First-principles data

When a substrate-free HfO2 film with a thickness of 6 cation layers, cut parallel to the (100) plane of the polar Pca21 crystal (polarization ∥ c, clean 1 × 2 supercell (51 Å²), 1 Ce in place of Hf, middle layers) is calculated with one-shot HSE06 on r2SCAN+rVV10 orbitals and geometries (remark: not checked against measurements), the incorporation energy per Ce dopant from fluorite-structure CeO2, with monoclinic HfO2 as by-product is 0.565 eV per Ce.
We ran one-shot HSE06 on r2SCAN+rVV10 orbitals and geometries on a substrate-free Hf0.5Zr0.5O2 film 6 cation layers thick, cut parallel to the (-111) plane of the monoclinic P21/c crystal (Hf and Zr in alternate planes, bare, doped with 1 Ce for Hf per 44 Å² cell, dopants in the second cation layer) (remark: not checked against measurements) and found that its incorporation energy per Ce dopant from fluorite-structure CeO2, with monoclinic HfO2 as by-product is 0.756 eV per Ce.